First-principles data

formula, space group, method, result
sodium magnesium aluminum chloride NaMgAlCl6, "P-31c, no. 163", r²SCAN, Mg quadrupolar coupling magnitude 1.28 MHz; max. NQR freq. (Mg) 0.383 MHz; EFG tensor eigenvalue V_zz for Al -0.02 ×10²¹ V/m²; EFG asymmetry parameter η at the Al site 0.00; Al quadrupolar coupling magnitude 0.070 MHz; max. NQR freq. (Al) 0.021 MHz
CsPo2Sc, "P6_3/mmc, no. 194", r2SCAN with spin–orbit coupling, spin-orbit-induced spin splitting in the valence band 0.00 meV; valence-band spin-splitting constant 0.00 eV Å; conduction-band spin splitting 0.00 meV; spin-splitting strength α in the conduction band 0.00 eV Å
intermetallic CoPd2Pt5, "I4/mmm, no. 139", r²SCAN, Co spin moment magnitude (with SOC) 2.32 μB
NiCu3Zn4, P4/mmm, r²SCAN, Fermi-level DOS projected onto Ni 3d orbitals (per eV per Ni atom) 0.54; Fermi-level DOS projected onto Cu 3d orbitals (per eV per Cu atom) 0.071; Fermi-level DOS projected onto Zn 3d orbitals (per eV per Zn atom) 0.008